First-principles data

formula, symmetry, method, remark, result
Ca2Ir4ZnSn3, No. 115, BLYP, -, calculated energy gap 0.0 eV
arsenic, No. 166, rev-vdW-DF2, -, density of states within about 0.2 eV of the Fermi energy 0.150 states/eV per atom; mean Fermi velocity ⟨vF⟩ 6.812 10⁵ m/s
Ti2VSi2, No. 127, r2SCAN, -, optical reflectance for 589 nm light 50.73 %; n(589 nm) 3.323; extinction coefficient κ (λ = 589 nm) 2.879; n(193 nm) 2.141; extinction coefficient κ (λ = 193 nm) 2.184
C10H2F4O2S, No. 2, OFR2, doubtful, mh* (harmonic average over directions) 8.363 m0